DFT results

| Crystal | Space group | Method | R2SCAN gap without the coupling [eV] | observed |
|---|---|---|---|---|
| Ga2Cs3F9 | P6_3/mmc, no. 194 | DFT (r2SCAN) | 7.03 | - |
| AgInTe2 | P-4m2 | DFT (r2SCAN) | 0.29 | AgInTe2 (chalcopyrite, I-42d): band gap = 0.96 eV |
| K4FrF5 | C2/m, no. 12 | DFT (r2SCAN) | 6.23 | - |
| CeCaRb2S4 | P2/m, no. 10 | DFT (r2SCAN) | 1.20 | - |
| C13H20O5 | P2_1, no. 4 | DFT (r2SCAN) | 5.12 | - |
| Ni4Zr2HfSb4 | I-42m, no. 121 | DFT (r2SCAN) | 0.77 | - |
| RbBiCr4O14 | P21/c | DFT (r2SCAN) | 2.45 | - |
| CeBa2PoO6 | R-3, no. 148 | DFT (r2SCAN) | 1.52 | - |